Calculated properties

Al ad-cluster of 6 atoms on a freestanding MoS2 sheet one layer thick, lacking one in 16 of its top S atoms, lowest form found, unreacted with the surface | HSE06+D3(BJ)//r²SCAN+rVV10 (remark: the same calculation in r2SCAN+rVV10 missed its lab check) | binding energy per atom against free atoms (positive if bound) 3.00 eV